With PBEsol, we obtain for In<sub>2</sub>CdZnAgNaS<sub>6</sub> (Pm) a calculated band gap of 0.44 eV.
With rVV10, we obtain for Pb<sub>3</sub>Se<sub>4</sub> (C2/m) a calculated band gap of 0.00 eV.
With HSEsol+SOC, we obtain for the (110) face of Zn<sub>3</sub>Cu<sub>2</sub>Ta (P4/mmm) (6.0 Å thin film) a calculated band gap of 0.00 eV.
Calculations on the (100) face of Rh<sub>2</sub>EuGe<sub>2</sub> (I4/mmm) (4.1 Å thin film) with HSEsol yield a calculated band gap of 0.00 eV.
With v2-sregTM, we obtain for the (110) surface of Co3Cu2Al8 (Cmmm) (6.5 Å film) a calculated band gap of 0.00 eV.
With HISS+SOC, we obtain for a sheet of Te2Se (P63mc) (2 layers) a calculated band gap of 0.43 eV.
With r2SCANh, we obtain for Pt<sub>2</sub>RbSe<sub>2</sub>S (C2/m) a calculated band gap of 1.74 eV.
Calculations on the (110) face of Ta<sub>2</sub>TiC<sub>2</sub> (C2/c) (13.3 Å thin film) with HSE06 yield a calculated band gap of 0.00 eV.
Calculations on the (100) face of In<sub>3</sub>B<sub>2</sub>PAs<sub>4</sub> (Imm2) (7.6 Å thin film) with MS1 yield a calculated band gap of 0.00 eV.
With SCAN+rVV10, we obtain for the (101) surface of Y8Al (I4/mmm) (8.7 Å film) a calculated band gap of 0.00 eV.
Calculations on Ir<sub>4</sub>As<sub>4</sub>Te<sub>3</sub>Se (R3) with HLE16 yield a calculated band gap of 0.42 eV.
With HISS, we obtain for HgAsP (R3m) a calculated band gap of 0.66 eV.